Computed values

compound, space group, system, theory, remark, Ca-43 hyperfine principal value with the smallest modulus [MHz], intermediate-magnitude principal value of the ⁴³Ca hyperfine tensor [MHz], largest principal ⁴³Ca hyperfine interaction constant by absolute value [MHz]
C-type yttrium sesquioxide, -, "Ca(Y)–Hf(Y) complex, charge -1, spin 1/2, on the Y site with 6 O at a mean 2.28 Å and the Y site with 6 O at a mean 2.28 Å, about C1 symmetry, nucleus: Ca with 6 O at 2.35 to 2.46 Å, part of the defect, 5.4 Å from the atom with the most spin", HSE, the isotropic part lacks core polarization, -0.44, -0.45, -0.49
wurtzite AlN, P63mc, "Ca on Al's site next to Y on Al's site, charge +1, spin 1, about Cs symmetry, nucleus: Ca with 5 N at 2.19 to 2.69 Å, part of the defect, 2.21 Å from the atom with the most spin", HSE, the isotropic part lacks core polarization, -16.0, -22.2, -31.1
α-aluminum(III) oxide, "R-3c, no. 167", "Ca(Al)–Vac(O) complex, charge 0, spin 1/2, about C1 symmetry, nucleus: Ca with 5 O at 2.09 to 2.44 Å, part of the defect, 3.03 Å from the atom with the most spin", HSE, the isotropic part lacks core polarization, -70.4, -70.6, -92.4